Simulation summary

r2SCAN predicts that an O atom (bonded to 1 In, 1 Ga and 1 Zn; 3.09 Å from the defect) at interstitial H (charge -1; as a hydroxyl; nearest metals Zn at 2.4 Å, In at 2.7 Å, Ga at 3.0 Å, Zn at 3.4 Å and Zn at 4.0 Å) in low-density amorphous InGaZnO4 (4.75 g/cm³) (remark: not checked against measurements; a learned potential made the glass; metals trap two of the electrons, and in HSE06 such forms are almost never as stable as charge +1; includes a lasting rearrangement of the glass; without the cell's charged background, about 0.2 eV higher per unit of positive charge; with the core hole its sign may differ) has an initial-state O 1s binding-energy shift (relative to its element's mean in the defect-free film) of 0.14 eV and an initial-state O 1s binding-energy shift (relative to the same atom without the defect) of -0.12 eV.